First-principles data

scandium aluminum nitride (ScAl7N8) (Cm, no. 8), substitutional silicon impurity at the scandium site (SiSc), alloy with ordered site occupancies
functional: DD-RSH-CAM
remark: this method missed its lab check on levels
PL FWHM (300 K, hole capture, initial charge 0): 0.70 eV

α-gallium oxide (R-3c, no. 167), substitutional copper impurity at the gallium site (CuGa)
functional: hybrid DFT (HSE06)
remark: this method missed its lab check on levels
full width at half maximum of the emission band at room temperature for electron capture at charge 0: 0.67 eV

wurtzite GaN (P63mc), Na on Ga's site
functional: hybrid DFT (HSE06)
full width at half maximum of the emission band at room temperature for electron capture at charge -1: 0.43 eV

ZnInGaO4 (R3m), Ag on Ga's site
functional: hybrid DFT (HSE06)
PL FWHM (300 K, hole capture, initial charge -1): 0.60 eV

yttrium aluminum nitride (YAl3N4) (Cm, no. 8), substitutional silicon impurity at the nitrogen site (SiN), ordered-alloy cell, site 2a, Al coordination number 4, mean interatomic distance to these Al atoms 2.02 Å
functional: DD-RSH-CAM
remark: a lower state may be missing; this method missed its lab check on levels
PL FWHM (300 K, hole capture, initial charge -1): 0.52 eV

anatase titanium dioxide, silver interstitial (Ag(i))
functional: DD-RSH-CAM
remark: a lower state may be missing; this method missed its lab check on levels
PL FWHM (300 K, hole capture, initial charge +1): 0.70 eV

B4C (boron carbide) (Cm, no. 8), phosphorus interstitial (P(i))
functional: hybrid DFT (HSE06)
remark: a lower state may be missing; this method missed its lab check on levels
PL FWHM (300 K, hole capture, initial charge -1): 0.36 eV

ferroelectric lithium niobate, substitutional copper impurity at the lithium site (CuLi)
functional: hybrid DFT (HSE06)
remark: this method missed its lab check on levels
PL FWHM (300 K, hole capture, initial charge 0): 0.72 eV

4H-silicon carbide, substitutional vanadium impurity at the silicon site, lattice site of multiplicity 2 and Wyckoff letter a, bonded to 4 C, bond lengths averaging 1.88 Å
functional: hybrid DFT (HSE06)
remark: this method missed its lab check on levels
PL FWHM (300 K, hole capture, initial charge -1): 0.46 eV

AlAs (aluminum arsenide), substitutional tungsten impurity at the aluminum site (WAl)
functional: hybrid DFT (HSE06)
PL FWHM (300 K, hole capture, initial charge 0): 0.26 eV

MgO (Fm-3m), Ti on Mg's site
functional: DD-RSH-CAM
remark: this method missed its lab check on levels
full width at half maximum of the emission band at room temperature for electron capture at charge +2: 0.86 eV

A-lanthanum oxide, substitutional silicon impurity at the oxygen site (SiO), 2d site, 4 La + 3 O neighbours, mean distance 2.60 Å
functional: DD-RSH-CAM
remark: an unsure finite-size correction; a charge may not be stable
PL FWHM (300 K, hole capture, initial charge +5): 0.56 eV